First-principles data

corundum (Al2O3), point defect F_O, charge 0, spin 1/2, about C2 symmetry, nucleus: Al with 1 F at 1.78 Å and 5 O at 1.85 to 1.97 Å, 2.96 Å from the atom with the most spin, mean of 2 alike by DD-PBE0 on HSE06 geometries (remark: this charge is never the stable one) -> ²⁷Al C_Q -2.86 MHz, net spin within the atom's Voronoi cell 0.009 electrons
wurtzite AlN, point defect C_Al, charge 0, spin 1/2, about Cs symmetry, nucleus: Al with 4 N at 1.87 to 1.94 Å, 2.76 Å from the atom with the most spin, mean of 2 alike by r²SCAN on HSE06 geometries (remark: the sign means little, as η is near 1) -> ²⁷Al C_Q -3.88 MHz